Simulation summary

Formula & Symmetry & Case & Theory & Result \\
\hline
Hf3Ru2Ir & P4/mmm & (110) surface, 9.2 Å film & GGA-PBEsol & electron work function 4.40 eV \\
LaRhPdP2 & P4/nmm & - & r2SCAN+SOC & N(E) within ~0.2 eV of E$_{F}$ 0.368 states/eV per atom \\